Simulation summary

[HSE] BaScCuTe3 (barium scandium copper telluride) in Cmcm, orthorhombic, H_i^0, relative to the pure elements, supercell of 36 atoms (remark: doubtful: it includes the strain energy of another functional's geometry): defect formation energy = 1.86 eV
[LDA] ordered TiW0.5Mo0.5S4 in Pmm2, orthorhombic, Mo_Ti^0 (site 1 of 2), relative to the pure elements, supercell of 24 atoms (remark: doubtful: it includes the strain energy of another functional's geometry): defect formation energy = 0.55 eV
[r²SCAN] Ba2AuTe2F2 in P-4m2, tetragonal, Vac_F^0 (site 1 of 2), relative to the pure elements, supercell of 28 atoms: defect formation energy = 4.66 eV
[OFR2] ordered InAs0.8Sb0.2 in Cm, monoclinic, Vac_As^0 (site 1 of 2), relative to the pure elements, supercell of 30 atoms (remark: doubtful: it includes the strain energy of another functional's geometry): defect formation energy = 2.72 eV
[HSE] ordered Ta0.25Nb0.75W0.75Mo0.25 in R3m, rhombohedral, Vac_Nb^0 (next to 3 Mo, 6 Nb, 1 Ta and 4 W), relative to the pure elements, supercell of 32 atoms (remark: doubtful: it includes the strain energy of another functional's geometry): defect formation energy = 4.26 eV
[rVV10] SnGe2C in P-6m2, hexagonal, Vac_C^0, relative to the pure elements, supercell of 32 atoms (remark: doubtful: it includes the strain energy of another functional's geometry): defect formation energy = -1.39 eV
[SevenNet-l3i5 (machine-learned potential)] Gd6BiO12 (gadolinium bismuth oxide) in R-3, rhombohedral, Cu_i^0, relative to the pure elements, supercell of 38 atoms: defect formation energy = -0.56 eV
[GGA-PBEsol] Ra2FeTaO6 (radium iron tantalum oxide) in Fm-3m, cubic, Vac_Ra^0, relative to the pure elements, supercell of 40 atoms (remark: not the ground state; doubtful: the cell isn't fully relaxed): defect formation energy = 7.48 eV